We ran DFT-r2SCAN on the (10-10) facet of YAuIn (P-62m) (6.6 Å film) and found that its ⟨d_NN⟩ is 2.883 Å, its vertical distance between the film's topmost and bottommost nuclei is 4.973 Å and its shortest interatomic distance is 2.824 Å. We ran HISS on the (11-20) facet of CsRhSe2 (P-3m1) (7.7 Å film) and found that its theoretical minimum direct energy gap is 1.642 eV. We ran DFT-HSE06 on a neutral As vacancy in CsH6AsC2Se2 (C2/c) (48-atom cell, from the pure elements) (remark: doubtful: it includes the strain energy of another functional's geometry) and found that its E_f is 1.89 eV. We ran r2SCAN+SOC on Al replacing B in Ca2IrB (R3m) (1 in 13) and found that its density of states within about 0.4 eV of the Fermi energy is 0.550 states/eV per atom. We ran GAM on Sn replacing Ta in orthorhombic lanthanum tantalate (1 in 4) and found that its total spin magnetic moment of the cell is 1 Bohr magnetons and its largest atomic spin magnetic moment is 0.511 Bohr magnetons. When the (001) surface of Pt8Te (I4/mmm) (7.9 Å film) is calculated with mBEEF, the work function is 5.56 eV. We ran DFT-PBEsol on the (110) surface of FeGeO3 clinopyroxene (C2/c) (13.0 Å film) and found that its density of states within about 0.2 eV of the Fermi energy is 0.186 states/eV per atom, its spin polarization P close to the Fermi level is -94.07 % and its largest atomic spin magnetic moment is 3.430 Bohr magnetons. We ran r2SCAN+D3(BJ)-ATM on the (001) facet of ScCu2Si (Cmcm) (6.3 Å film) and found that its work function is 3.89 eV. When Mg replacing Li (site 1 of 2) in wurtz-kesterite Li2ZnGeSe4 (1 in 8) is calculated with DFT-HSE06, the theoretical largest eigenvalue gap in the neighborhood of the Fermi level is 2.457 eV and the theoretical ε(lowest unoccupied) − ε(highest occupied) is 0.000 eV. Experimentally, undoped Li2ZnGeSe4 (monoclinic, Pc) has a band gap of 1.86 eV. When the (001) facet of Cs2NbBr2I4 (C2/m) (13.1 Å film) is calculated with DFT-PBEsol, the density of states within about 0.2 eV of the Fermi energy is 1.074 states/eV per atom. When the (11-20) facet of RhCoNiAl3 (P3m1) (6.1 Å film) is calculated with DFT-HSE06 (remark: doubtful), the work function is 4.76 eV. When the (101) surface of Y2ScTe2 (P4/mbm) (12.4 Å film) is calculated with HSE12s, the theoretical band gap is 0.00 eV. We ran PET-OMat-S (machine-learned potential) on a neutral Mo-site vacancy in W3Mo2GeSi9 (Fmm2) (45-atom cell, from the pure elements) and found that its E_f is 3.71 eV. When Sb replacing Sn (site 1 of 3) in ordered Sn1.5Ge3.5C (Cm) (1 in 9) is calculated with DFT-PBEsol, the density of states within about 0.4 eV of the Fermi energy is 0.203 states/eV per atom. When the (110) facet of HfAgZn (I4mm) (10.8 Å film) is calculated with DFT-PBEsol, the work function is 4.17 eV. When Ga replacing Zn (site 3 of 6) in Mg2Zn6S5Se3 (P3m1) (1 in 18) is calculated with DFT-r2SCAN (remark: doubtful: the moment doesn't fit the electron count, so bands are partly filled on this k-mesh), the total spin magnetic moment of the cell is 0.875 Bohr magnetons and the largest atomic spin magnetic moment is 0.244 Bohr magnetons.